Computed values

Formula & Method & Intrinsic coercive field [MV/cm] \\
\hline
beta-gallium oxyhydroxide & a switching path (energies and Berry phases in r2SCAN+rVV10) & 12.1 \\